Task: estimate the r²SCAN result for CoAg in R-3m (no spin) (remark: doubtful).
Answer: density of states within about 0.4 eV of the Fermi level 1.819 states/eV per atom

Task: estimate the GGA-PBE result for MnPt8Fe7 in No. 65.
Answer: density of states within about 0.4 eV of the Fermi level 0.777 states/eV per atom, spin polarisation near the Fermi level -24.46 % and largest spin moment on one atom 3.437 μB

Task: estimate the RPBE result for SnPbLa2S6 in No. 14 ([100] axis strained uniaxially by -3.6%).
Answer: density of states within about 0.4 eV of the Fermi level 0.208 states/eV per atom

Task: estimate the vdW-DF2 result for NiCoFeMn in No. 25.
Answer: density of states within about 0.4 eV of the Fermi level 1.160 states/eV per atom and largest spin moment on one atom 2.536 μB

Q: What does GGA-PBE give for TcReB4 in No. 12 (under biaxial strain of +1.5% in the (001) plane, other dimensions fixed)?
A: The density of states within about 0.4 eV of the Fermi level is 0.228 states/eV per atom.

Task: estimate the LDA result for CeC3O6H3 in R3m.
Answer: density of states within about 0.4 eV of the Fermi level 0.777 states/eV per atom, spin polarisation near the Fermi level 83.94 % and largest spin moment on one atom 0.916 μB

Task: estimate the LDA result for Sn2CuAu in No. 148.
Answer: density of states within about 0.4 eV of the Fermi level 0.322 states/eV per atom

Task: estimate the GGA-PBE result for NiCoMn2 in No. 47 (biaxially strained by +0.75% in the (100) plane).
Answer: density of states within about 0.4 eV of the Fermi level 1.261 states/eV per atom, largest spin moment on one atom 2.620 μB, energy relative to the unstrained cell -0.631 meV/atom and mean in-plane stress, positive in tension 1.341 GPa

Task: estimate the rev-vdW-DF2 result for PbSiCSn in P3m1.
Answer: density of states within about 0.4 eV of the Fermi level 0.346 states/eV per atom

Q: What does r²SCAN give for AgLiO in No. 123?
A: The density of states within about 0.4 eV of the Fermi level is 0.082 states/eV per atom.

Q: What does r²SCAN give for Zr3Si3P8 in No. 174 (at p = 10 GPa)?
A: The density of states within about 0.4 eV of the Fermi level is 0.283 states/eV per atom.

Task: estimate the PBE+D3(BJ) result for Mo3TaS8 in No. 44 ([010] axis strained uniaxially by -0.5%).
Answer: density of states within about 0.4 eV of the Fermi level 0.229 states/eV per atom, energy relative to the unstrained cell 0.164 meV/atom and uniaxial stress, positive in tension -0.362 GPa